Task: estimate the r²SCAN result for platinum dialuminide (Fm-3m) (cubic fluorite, shear plane (001), shear direction [100], all other σ_ij = 0) (remark: past the first instability in r2SCAN).
Answer: strain energy (at 9.6% shear strain) 21.4 meV/atom, strain energy (at 10.5% shear strain) 24.8 meV/atom and strain energy (at 14% shear strain) 36.3 meV/atom

Task: estimate the ωB97M-V//ωB97X-D3(BJ) result for the gas-phase electron-impact dissociative ionization TiCl(OH)2 + e⁻ → Cl⁺ + Ti(OH)2 + 2e⁻ (remark: not checked against measurements).
Answer: thermochemical threshold energy at 0 K 17.83 eV

Q: What does PBEsol on HSE06 geometries give for a vacancy–hydrogen defect pair (Vac(Zn)–H(i)) in wurtzite zinc oxide (P6_3mc) (charge 0, spin 1/2, about C1 symmetry, nucleus: O with 3 Zn at 1.90 to 1.91 Å, 3.46 Å from the atom with the most spin, mean of 2 alike)?
A: The isotropic ¹⁷O hyperfine coupling a is -2.75 MHz, the axial ¹⁷O hyperfine coupling b (A∥ = a + 2b) is -6.86 MHz, the quadrupole coupling eQVzz/h of ¹⁷O is 2.83 MHz and the net spin on the atom (in its Voronoi cell) is 0.044 electrons.

Q: What does PBE0-D3(BJ)//ωB97X-D3(BJ) give for the gas-phase dissociative ionization e⁻ + Pt(acac)2 → Pt(acac)⁺ + acac + 2 e⁻ (acac: acetylacetonato) (remark: not checked against measurements)?
A: The thermochemical threshold energy at 0 K is 11.77 eV.

Task: estimate the HSE06-D3(BJ)//r2SCAN+rVV10 result for the reaction O-H* + SiH3Me → O-SiH2Me* + H2 (SiH3Me = methylsilane) on amorphous Si2N2O with 1.7 NH2, 3.4 OH and 3.4 NH per nm² (1.18 nm² cell) (remark: not checked against measurements; its edge-sharing tetrahedra may be unusually reactive; one patch of a glass that a learned potential made; the slab has a lower form).
Answer: reaction energy (from the separated reactants to the separated products) -1.12 eV

Task: estimate the ωB97M-V//ωB97X-D3(BJ) result for the gas-phase ion-pair formation e⁻ + TeH(SiH3) → Te(SiH3)⁺ + H⁻ + e⁻ (remark: not checked against measurements).
Answer: thermochemical threshold energy at 0 K 10.45 eV

Task: estimate the PBEsol result for antisite disorder in Mo3Al (Pm-3n) (long-range order parameter 0.89, where 1 is ordered and 0 random).
Answer: typical distance from Al to the nearest Al 4.24 Å, typical distance from Al to the nearest Mo 2.73 Å and typical distance from Mo to the nearest Mo 2.45 Å

Task: estimate the r2SCAN+rVV10 result for a top Al atom (originally bonded to 4 F and 2 O) carrying 2 py (py = pyridine) on AlOF in amorphous form (on a reconstructed surface, cell area 1.39 nm²) (remark: a state may be metastable; crowded by its periodic images; one site of one small amorphous model).
Answer: Bader charge of the Al atom 2.58 e, total Bader charge of the ligands 0.12 e, outward displacement of the Al atom 2.09 Å, length of the Al atom's shortest bond to the surface 1.79 Å and number of the Al atom's remaining bonds to the surface 2

Task: estimate the DD-r2SCAN result for a substitutional zirconium impurity at the aluminum site (Zr(Al)) in wurtzite aluminum nitride (M_tot = 1 μ_B at q = 0, M_tot = 2 μ_B at q = -1) (remark: such values missed their lab check).
Answer: vertical emission energy if radiative (electron capture at charge 0) 0.12 eV, vertical photoionization energy (electron release from charge -1) 1.66 eV, vertical emission energy if radiative (hole capture at charge -1) 4.98 eV and vertical photoionization energy (hole release from charge 0) 6.53 eV

Q: What does optB88-vdW//rev-vdW-DF2 give for the W(110) surface reaction step WO2Cl2(s) + AlH3(s) → AlH3Cl(s) + WO2Cl(s), with (s) denoting an adsorbed surface species (remark: the same calculation in rev-vdW-DF2 missed its lab check; a pose with a barely broken bond is lower)?
A: The activation barrier from the separately adsorbed reactants is 1.11 eV.

Q: What does r²SCAN give for a Ga atom (bonded to 5 O; 3.37 Å from the defect) at interstitial H (charge -1; as H on metal; nearest metals In at 1.9 Å, In at 2.3 Å, In at 2.7 Å, In at 3.2 Å and Ga at 3.4 Å) in amorphous In-Ga oxide (In:Ga = 1:1) (remark: not checked against measurements; a learned potential made the glass; usually not the lowest form at this charge; without the cell's charged background, about 0.2 eV higher per unit of positive charge; with the core hole its sign may differ)?
A: The initial-state Ga 1s binding-energy shift (relative to its element's mean in the defect-free film) is 0.09 eV and the initial-state Ga 1s binding-energy shift (relative to the same atom without the defect) is -0.13 eV.

Task: estimate the r2SCAN+rVV10 result for SiI4 adsorbed on β-Si3N4(0001) with 6.0 NH2 and 6.0 NH per nm² (coverage 0.67 per nm², intact) (remark: not checked against measurements).
Answer: adsorption energy (negative if bound) -0.54 eV